Computed values

N_Al⁰ (site 2 of 2) in Al2GaN3 (Cmc2_1, no. 36) (24-atom host supercell, chemical potentials taken from the elemental phases) was studied in MACE-MPA-0 (machine-learned potential), where its defect formation energy equals 9.13 eV.